Calculated properties

We ran r2SCAN+SOC on MoZr₂TiN₄ (Pmm2, No. 25) and found that its average DOS within approximately ±0.2 eV of the Fermi level is 0.404 states/eV per atom. We ran PBEsol on Cd₆MgS₇ (R3m, No. 160) and found that its E_f is -0.75 eV/atom.